Simulation summary

Q: What does r2SCAN+rVV10 with HSE06 band edges give for a Tb vacancy in monoclinic Cs3Tb2DyS6 in C2/m (remark: further charges may be stable)?
A: The emission bandwidth at 300 K for electron capture by a center of charge -2 is 0.40 eV.

Task: estimate the r2SCAN with HSE06 band edges result for K on Ba's site in BaCl2·H2O in Pnma (remark: further charges may be stable).
Answer: emission bandwidth at 300 K for electron capture by a center of charge 0 0.79 eV